| Formula | Space group | Case | Theory | Remark | Result | measured |
|---|---|---|---|---|---|---|
| Ni₂Co₂Ru | C2/m, no. 12 | - | PBEsol+DMFT | - | largest long-lived d-shell local moment in the paramagnetic state 0.805 Bohr magnetons; largest equal-time local magnetic moment of any d shell 1.636 Bohr magnetons; quasi-particle mass in units of the bare band mass 2.059 | - |
| SrSeO₃ | Pnma, no. 62 | (100) surface, 12.5 Å slab | LDA | doubtful: it includes the strain energy of another functional's geometry | E_surf 0.4 J/m^2 | - |
| V2MoCr | P4/mmm | (110) surface, 4.2 Å film | SevenNet-0 (machine-learned potential) | - | E_surf 2.8 J/m^2 | - |
| ZrAuGa | P63mc | (11-20) surface, 4.4 Å film | HSE | - | work function 4.5 eV | - |
| L12 PtFe₃ | - | Sn-for-Fe substitution (Sn_{Fe}), 1 out of 24 | r²SCAN | doubtful: the cells may differ in a second way, such as a distortion that only some of them made, so their differences needn't come from the stated change | substitution energy 0.0 eV | - |
| Os₂SrO₆ | P3̄1m, no. 162 | (101̄1) surface, 13.6 Å slab | vdW-DF3-opt2 | - | theoretical band gap E_g 0.0 eV | - |
| wurtzite CuH | - | (112̄0) surface, 7.1 Å slab | rSCAN | - | conduction band minimum below the vacuum level 3.7 eV | - |
| BiSr₄Br₅ | C2/m, no. 12 | - | r2SCAN+D4 | - | theoretical largest E_g near the Fermi energy 1.643 eV; theoretical occupied-unoccupied gap 1.643 eV | - |
| Pb8S3SeTe4 | R-3m | neutral Te vacancy (site 2 of 2), 32-atom cell | AM05 | - | net spin magnetisation per cell 0.000 Bohr magnetons; maximum spin magnetic moment on a single atom 0.000 Bohr magnetons | - |
| Sn₃AsTe₂ | C2/m, no. 12 | - | r2SCAN+rVV10 | - | electronic density of states near the Fermi level (within about 0.2 eV) 0.453 states/eV per atom | - |
| BaOsFeO6 | P312 | neutral O vacancy, 27-atom cell, from the pure elements | r²SCAN | doubtful: the cells may be in different spin or electronic states, so their differences needn't come from the stated change | formation enthalpy 2.3 eV | - |
| Al₂Nb₇HfC₆ | P3m1, no. 156 | - | HSE | doubtful: it includes the strain energy of another functional's geometry | formation energy from the elements -0.7 eV atom⁻¹ | - |
| AlCu₂Ca | P6₃/mmc, no. 194 | (101̄0) surface, 3.6 Å slab | N12 | - | electronic density of states near the Fermi level (within about 0.2 eV) 0.549 states/eV per atom | - |
| AuPt₃ | R3̄m, no. 166 | neutral B at an interstitial site (Bᵢ), 36 atoms per supercell | r2SCAN+SOC | - | electronic density of states near the Fermi level (within about 0.4 eV) 0.931 states/eV per atom | - |
| BaRu2O6 | Pbam | (100) surface, 9.0 Å film | SevenNet-l3i5 (machine-learned potential) | - | E_surf 0.7 J/m^2 | - |
| CdAs₂ | P2₁/c, no. 14 | (001) surface, 8.2 Å slab | GGA-PBEsol | - | conduction band minimum below the vacuum level 4.2 eV | - |
| GeS₂ | I4̄2d, no. 122 | Sb-for-Ge substitution (Sb_{Ge}), 1 out of 16 | LDA | - | net spin magnetisation per cell 0.994 Bohr magnetons; maximum spin magnetic moment on a single atom 0.111 Bohr magnetons | - |
| Al₄InAs₃Sb₂ | Imm2, no. 44 | - | r²SCAN | - | conduction-band effective mass 0.14 m_0 | - |
| GaMgAs | C2, no. 5 | - | rVV10 | - | formation energy from the elements -0.3 eV atom⁻¹ | - |
| Al₂MgBaSi | Imm2, no. 44 | (010) surface, 9.2 Å slab | r²SCAN | doubtful | electronic density of states near the Fermi level (within about 0.2 eV) 0.569 states/eV per atom | - |
| GaZn₂Sc₃ | P3̄m1, no. 164 | (112̄0) surface, 4.7 Å slab | PET-MAD-S 1.6 (machine-learned potential) | - | E_surf 1.4 J/m^2 | - |
| Al₆CuAgNi₂ | P3m1, no. 156 | - | vdW-DF-cx | doubtful: it includes the strain energy of another functional's geometry | formation energy from the elements -0.3 eV atom⁻¹ | - |
| TlIn4I5 | Immm | - | WC | - | theoretical smallest direct gap 1.438 eV | - |
| PdRb₂Br₄Cl₂ | I4/mmm, no. 139 | - | r2SCAN+rVV10 | doubtful | harmonic average of the effective mass of holes over crystal directions 0.962 m_0 | - |
| Al₄CO₄ | Cmc2₁, no. 36 | (110) surface, 9.6 Å slab | HSE06@PBE | - | theoretical smallest direct gap 0.995 eV | - |
| BaNiRuGe2 | I-4m2 | (100) surface, 6.1 Å film | r²SCAN | - | E_surf 1.3 J/m^2 | - |
| GaIn₃PAs₃ | P3m1, no. 156 | (112̄0) surface, 6.3 Å slab | HSE | - | theoretical band gap E_g 1.6 eV | - |
| Ba5Ta4O15 | P-3m1 | Hf substituting for Ta (3-fold site), 1 in 4 | DD-r2SCANH | - | theoretical largest E_g near the Fermi energy 3.727 eV; theoretical occupied-unoccupied gap 0.000 eV; net spin magnetisation per cell 1 Bohr magnetons; maximum spin magnetic moment on a single atom 0.324 Bohr magnetons | Ba5Ta4O15 (P-3m1): optical gap 4.06 eV (undoped) |
| MgCdSSe | P4/mmm | (110) surface, 8.2 Å film | GGA-PBEsol | - | E_surf 0.3 J/m^2 | - |
| rutile SnO₂ | - | Zn-for-Sn substitution (Zn_{Sn}), 1 out of 8 | r²SCAN | - | net spin magnetisation per cell 1.969 Bohr magnetons; maximum spin magnetic moment on a single atom 0.241 Bohr magnetons | - |
| GaSeTe | P1, no. 1 | - | HSE | - | theoretical band gap E_g 1.5 eV | - |
| Bi₃Te₄ | - | I-for-Te substitution (I_{Te}) (6-fold site) in a sheet, dopant: I, 25% | optB88-vdW | doubtful | work function 4.6 eV | - |